Simulation summary

compound, symmetry, system, theory, remark, formation energy [eV atom⁻¹], measured
Mn₃Fe₃SnGe, "P-6m2, No. 187", 1/1 superlattice, MACE-MPA-0 (machine-learned potential), -, 0.04, -
cubic magnesium germanide, -, -, PET-MAD-S 1.6 (machine-learned potential), -, -0.36, "formation enthalpy = -115 kJ/mol (CaF2 type (C1), 298 K)"
dihafnium nitride, "P4₂/mnm, No. 136", -, DFT-PBE, doubtful: it includes the strain energy of another functional's geometry, -1.33, -
V₃Mn₃Sn₂, "P-6m2, No. 187", -, DFT-PBEsol, -, -0.02, -
TaCrP₂, "Imm2, No. 44", -, PET-OMat-S (machine-learned potential), -, -0.58, -
ZrS2, -, sheet, PET-MAD-S 1.6+D3(BJ) (machine-learned potential), -, -1.81, -
ZrTaGe₂, "Pmmm, No. 47", -, PW91, doubtful: it includes the strain energy of another functional's geometry, -0.30, -
NaCuIn2I8, P3m1, 1 + 1 superlattice, PBE+D3(BJ), -, -0.67, -
Sr2CuO2Br, R-3m, -, PBE+D3(BJ), doubtful: it includes the strain energy of another functional's geometry, -2.15, -
GeSiO₄, "I4₁md, No. 109", -, MACE-MPA-0 (machine-learned potential), -, -2.27, -
ZrPtGe, "F-43m, No. 216", -, PET-OMat-S (machine-learned potential), -, -1.01, -
tungsten ditelluride, -, two-dimensional crystal, rev-vdW-DF2, -, 0.02, -